{"formula": "clean W(110) surface", "case": "reaction [C5H4N]* + Mo(cht)(CO)3 → [C5H4N]Mo(cht)(CO)2* + CO (Mo(cht)(CO)3 = tricarbonyl(cycloheptatriene)molybdenum) at a full inhibitor layer of pyridine (bound by pyridine → C5H4N* + ½ H2; 4.7 per nm²), slab cell with a surface area of 1.48 nm²", "xc": "optB88-vdW//r2SCAN+rVV10", "remark": "not checked against measurements; a spectator ligand has slipped on or left its metal", "ΔE_rxn (separated reactants → adsorbed products) [eV]": 1.83, "overall energy change of reaction from isolated reactants to isolated products [eV]": 2.03}
{"formula": "a-HfO₂ surface (6.7 OH·nm⁻²) after conversion of Mo(CO)₆ to Mo(CO)₅* with CO evolution", "case": "reaction Mo(CO)5* + H2 → Mo(CO)4(H2)* + CO, slab cell with a surface area of 1.19 nm²", "xc": "r2SCAN+rVV10", "remark": "one patch of a glass that a learned potential made", "d(Mo–H) of the new bond in the product [Å]": 2.05}
{"formula": "bare Ru(0001)", "case": "bis(ethylcyclopentadienyl)ruthenium adsorbed on a full inhibitor layer of (dimethylamino)dimethyl(octyl)silane (bound by SiMe2(nOct)(NMe2) → SiC12H28N* + ½ H2; 1.9 per nm²), less one molecule per cell,, 1.57 nm² cell", "xc": "optB88-vdW//r2SCAN+rVV10", "remark": "not checked against measurements; the reference layer relaxed to a lower form", "energy of molecular adsorption, with negative values meaning bound [eV]": -1.28}
{"formula": "a-Si₃N₄ slab terminated by NH₂ (4.3 nm⁻²) and NH (4.3 nm⁻²)", "case": "reaction N-H* + Cu(dmap)2 → N-Cu(dmap)* + Hdmap (Cu(dmap)2 = bis(1-dimethylamino-2-propoxo)copper), 10 Pa gas pressure, 2.33 nm² cell", "xc": "transition-state theory on optB88-vdW//r2SCAN+rVV10", "remark": "not checked against measurements; its edge-sharing tetrahedra may be unusually reactive; one patch of a glass that a learned potential made; the slab has a lower form", "EA (Arrhenius) for volatile product desorption at 250 °C [eV]": 1.07, "decadic logarithm of the rate constant for release of the gaseous product from the surface in s⁻¹ at 250 °C": 9.5}
{"formula": "clean TiN(100)", "case": "reaction MoO2Cl2 → MoO2Cl* + Cl* at a full inhibitor layer of octylphosphonic acid (bound by OctPO3H2 → PC8H18O3* + ½ H2; 5.0 per nm²), less one molecule per cell,, 10 Pa gas pressure, 1.78 nm² cell", "xc": "transition-state theory on rev-vdW-DF2//r2SCAN+rVV10", "remark": "not checked against measurements; its electronic state is in doubt; no saddle was found; the product can fall back, so it assumes a further step that takes 1 s; the products lie above the transition state; with estimated vibrations", "log10 of net reaction events per site per second at 250 °C, disregarding competing reactions": -19.4, "log10 of net reaction events per site per second at 400 °C, disregarding competing reactions": -18.2, "log10 of net reaction events per site per second at 550 °C, disregarding competing reactions": -17.5}
{"formula": "bare cubic TaN(100), distorted", "case": "reaction HfCp(NMe2)3 → Hf(C5H5)(NMe2)2* + NMe2* (HfCp(NMe2)3 = (cyclopentadienyl)tris(dimethylamido)hafnium), 1.54 nm² cell", "xc": "optB88-vdW//r2SCAN+rVV10", "remark": "not checked against measurements; a structure isn't fully relaxed; its electronic state is in doubt; the ideal slab's distortion is peculiar to this cell", "ΔE_rxn (separated reactants → adsorbed products) [eV]": -3.71}
{"formula": "Si(100)-(2×1), with one H on each dimer atom, carrying the product of Ru(dmbd)(CO)3 → Ru(dmbd)(CO)2* + CO", "case": "reaction Ru(dmbd)(CO)2* + H2 → Ru(dmbd)(CO)(H2)* + CO, 10 Pa gas pressure, 1.18 nm² cell", "xc": "transition-state theory on rev-vdW-DF2//r2SCAN+rVV10", "remark": "not checked against measurements; other bonds change too", "log10 of net reaction events per site per second at 150 °C, disregarding competing reactions": -18.7, "log10 of net reaction events per site per second at 250 °C, disregarding competing reactions": -14.3, "log10 of net reaction events per site per second at 350 °C, disregarding competing reactions": -11.3, "log10 of net reaction events per site per second at 450 °C, disregarding competing reactions": -9.1}
{"formula": "p(2×2) asymmetric-dimer structure of clean Ge(100)", "case": "reaction Si3H8 → SiH(SiH3)2* + H*, 10 Pa gas pressure, 1.28 nm² cell", "xc": "transition-state theory on optB88-vdW//r2SCAN+rVV10", "remark": "r2SCAN+rVV10 missed its lab check on sticking probabilities; a lower path may exist", "Arrhenius activation energy for reaction from the adsorbed state (250 °C) [eV]": 0.53, "log k (base 10, k in s⁻¹) for the surface reaction from the adsorbed state at 250 °C": 8.1, "base-10 logarithm of the reverse rate coefficient in s⁻¹ at 250 °C": -2.9, "log10 of the reactive sticking coefficient at 250 °C": -4.2}
{"formula": "SiO₂ (amorphous, dried, strained exposed Si, 1.4 free OH/nm²)", "case": "reaction O-[C3H9Si]* + HfCl4 → O-HfCl3* + [C3H9Si]Cl at a full inhibitor layer of (dimethylamino)trimethylsilane (bound by SiMe3(NMe2) → SiC3H9* + C2H6N*; 0.7 per nm²), 10 Pa gas pressure, 1.45 nm² cell", "xc": "transition-state theory on HSE06-D3(BJ)//r2SCAN+rVV10", "remark": "not checked against measurements; one patch of a glass that a learned potential made; the slab has a lower form; with estimated vibrations", "log10 of net reaction events per site per second at 150 °C, disregarding competing reactions": -16.0, "log10 of net reaction events per site per second at 250 °C, disregarding competing reactions": -13.2, "log10 of net reaction events per site per second at 350 °C, disregarding competing reactions": -11.2}
{"formula": "clean TiC(100)", "case": "reaction Hf(NEtMe)4 → C12H31HfN4* + H* (by C-H scission; Hf(NEtMe)4 = tetrakis(ethylmethylamido)hafnium), slab cell with a surface area of 1.21 nm²", "xc": "rev-vdW-DF2//r2SCAN+rVV10", "remark": "r2SCAN+rVV10 missed its lab check on barriers; crowded by its periodic images", "activation barrier relative to the adsorbed state [eV]": 1.09, "ΔE‡ relative to the separated reactants [eV]": -1.02}
{"formula": "amorphous Al₂O₃ surface with an OH density of 7.2 nm⁻²", "case": "bis(acetylacetonato)dioxomolybdenum adsorbed on a full inhibitor layer of (dimethylamino)trimethylsilane (bound by SiMe3(NMe2) + H* → SiC3H9* + C2H7N; 2.7 per nm²), less one molecule per cell,, slab cell with a surface area of 1.11 nm²", "xc": "ωB97M-V//r2SCAN+rVV10", "remark": "not checked against measurements; crowded by its periodic images; one patch of a glass that a learned potential made; the slab has a lower form", "energy of molecular adsorption, with negative values meaning bound [eV]": -1.62}
{"formula": "amorphous Ta₂O₅ with 4.7 OH per nm², carrying the product of O-H* + MoOCl₄ → O-MoOCl₃* + HCl", "case": "reaction MoOCl3* + H2 → MoHCl3(OH)*, slab cell with a surface area of 1.27 nm²", "xc": "r2SCAN+rVV10", "remark": "one patch of a glass that a learned potential made; the precursor's own reaction is doubtful; the slab has a lower form", "H–O separation at the saddle point for the bond that forms [Å]": 1.14, "Mo–H separation at the saddle point for the bond that forms [Å]": 1.87, "H-H distance at the transition state, for a bond that the reaction breaks [Å]": 1.23, "lower limit of the transition-state imaginary frequency [cm-1]": 1342}
{"formula": "amorphous WO₃ slab with a surface OH density of 4.1 per nm², modeling the native oxide on tungsten", "case": "reaction C5H13O3Si* + H2 → C5H14O3Si + H* at a full inhibitor layer of trimethoxy(propyl)silane (bound by Si(nPr)(OMe)3 + H* → SiC5H13O2* + CH4O; 2.0 per nm²), 10 Pa gas pressure, 1.46 nm² cell", "xc": "transition-state theory on rev-vdW-DF2//r2SCAN+rVV10", "remark": "r2SCAN+rVV10 missed its lab check on layers' densities and losses; one patch of a glass that a learned potential made; the adsorbed and transition states count from slightly different forms of the surface; the reference surface relaxed to a lower form", "log10 of net reaction events per site per second at 150 °C, disregarding competing reactions": -21.8, "log10 of net reaction events per site per second at 250 °C, disregarding competing reactions": -17.1, "log10 of net reaction events per site per second at 350 °C, disregarding competing reactions": -14.0, "log10 of net reaction events per site per second at 450 °C, disregarding competing reactions": -11.7}
{"formula": "disordered RuO2 layer on Ru(0001), with 3.8 OH per nm² (a model of ruthenium's native oxide)", "case": "reaction O-H* + Hf(NMe2)4 → O-Hf(NMe2)3* + HNMe2 (Hf(NMe2)4 = tetrakis(dimethylamido)hafnium) at a full inhibitor layer of 3-hexyne (bound by hexyne → C6H10*; 0.6 per nm²), 1.57 nm² cell, gas at 10 Pa", "xc": "transition-state theory on r2SCAN+rVV10", "remark": "not checked against measurements; an unconfirmed saddle; one patch of a glass that a learned potential made; with estimated vibrations", "Arrhenius activation energy for reaction from the adsorbed state (250 °C) [eV]": 0.62, "log10(ν / s⁻¹) of the reaction out of the adsorbed state at 250 °C": 13.1, "log k (base 10, k in s⁻¹) for the surface reaction from the adsorbed state at 250 °C": 7.1, "base-10 logarithm of the reverse rate coefficient in s⁻¹ at 250 °C": 4.4, "log10 of the reactive sticking coefficient at 250 °C": 0.0}
{"formula": "(0001) facet of hexagonal La₂O₃ bearing 10.0 hydroxyl (OH) groups per square nanometer", "case": "reaction MoO2Cl2 → MoO2Cl* + Cl* at a full inhibitor layer of aniline (bound by aniline + OH* → C6H6N* + H2O; 3.3 per nm²), slab cell with a surface area of 1.20 nm²", "xc": "HSE06-D3(BJ)//r2SCAN+rVV10", "remark": "not checked against measurements; from a constrained structure, not a true saddle; the constraint may raise the top; the slab has a lower form; the surface has many forms, and lower ones may exist", "ΔE‡ relative to the separated reactants [eV]": -0.14, "activation barrier relative to the adsorbed state [eV]": 0.76, "ΔETS = ETS(with inhibitor) − ETS(without inhibitor), best site on each surface [eV]": 3.09}
{"formula": "amorphous TiO₂ surface with an OH density of 4.1 nm⁻²", "case": "reaction O-H* + HfCl4 → O-HfCl3* + HCl at a full inhibitor layer of trimethoxy(propyl)silane (bound by Si(nPr)(OMe)3 + H* → SiC5H13O2* + CH4O; 2.0 per nm²), 10 Pa gas pressure, 1.46 nm² cell", "xc": "transition-state theory on optB88-vdW//r2SCAN+rVV10", "remark": "not checked against measurements; from a constrained structure, not a true saddle; one patch of a glass that a learned potential made; the rate leaves out the wait in a deeper state, so may be far too fast; the top may be a constrained point on the way into the layer; with estimated vibrations", "log10 of net reaction events per site per second at 250 °C, disregarding competing reactions": 4.0, "log10 of net reaction events per site per second at 350 °C, disregarding competing reactions": 3.8}
{"formula": "clean Cu(111) surface", "case": "(cyclopentadienyl)tris(dimethylamido)hafnium adsorbed on a full inhibitor layer of butyltrihydroxysilane (bound by Si(nBu)(OH)3 → SiC4H11O3* + ½ H2; 5.4 per nm²), less one molecule per cell,, slab cell with a surface area of 1.48 nm²", "xc": "r2SCAN+rVV10", "remark": "not checked against measurements; the reference layer relaxed to a lower form", "energy of molecular adsorption, with negative values meaning bound [eV]": -0.58}
{"formula": "hydroxyl-covered wurtzite ZnO(0001) (bridging OH coverage 5.6 nm⁻²)", "case": "bis(cyclopentadienyl)ruthenium adsorbed, 10 Pa gas pressure, 1.08 nm² cell", "xc": "transition-state theory on ωB97M-V//r2SCAN+rVV10", "remark": "not checked against measurements; the polar slab has an unscreened field", "log10 of the equilibrium fractional coverage of the molecular (non-dissociated) precursor state at 250 °C, ignoring its reactions": -5.0}